DFT results

LAK on r²SCAN geometries predicts that a Ga atom (bonded to 4 O; 2.69 Å from the defect) at an O vacancy (charge +2; the missing O was bonded to 2 In, 1 Ga and 1 Zn; nearest metals In at 2.3 Å, Zn at 2.4 Å, In at 2.4 Å, Ga at 2.7 Å and Zn at 3.2 Å) in amorphous InGaZnO4 (cooled at 3 K/ps) (remark: such values missed their lab check; a learned potential made the glass) has a quadrupole coupling C_Q of ⁷¹Ga of 33.7 MHz.
r²SCAN predicts that a Ga atom (bonded to 4 O and 1 H; to 5 O without the defect; 1.82 Å from the defect) at an O vacancy holding two H (charge 0; as two H on metals; the missing O was bonded to 1 Ga and 3 Zn; nearest metals Ga at 1.8 Å, Zn at 2.0 Å, Zn at 2.2 Å, Zn at 2.2 Å and Ga at 3.0 Å) in amorphous indium gallium zinc oxide with an atomic ratio of In:Ga:Zn = 1:3:2 (remark: such values missed their lab check; a learned potential made the glass) has a quadrupole coupling C_Q of ⁷¹Ga of 20.4 MHz and a field-gradient asymmetry η of 0.56.
LAK on r²SCAN geometries gives a Ga atom (with a share of the trapped electrons; neighbours O at 1.84, 1.85 and 2.02 Å; nearest metal Ga at 2.51 Å; 1.67 Å from the defect) at an O vacancy (charge 0; the missing O was bonded to 1 In, 2 Ga and 1 Zn; nearest metals Ga at 1.7 Å, Ga at 1.7 Å, Zn at 1.8 Å, In at 2.7 Å and Ga at 3.2 Å) in amorphous indium gallium zinc oxide with an atomic ratio of In:Ga:Zn = 1:3:6 (remark: such values missed their lab check; a learned potential made the glass) a quadrupole coupling C_Q of ⁷¹Ga of 30.0 MHz and a field-gradient asymmetry η of 0.22.
LAK on r²SCAN geometries gives a Ga atom (bonded to 4 O at 1.86 to 1.91 Å) in a-InGaO (In:Ga = 1:5) (defect-free quenched configuration #1) (remark: such values missed their lab check; a learned potential made the glass) a quadrupole coupling C_Q of ⁷¹Ga of 12.3 MHz.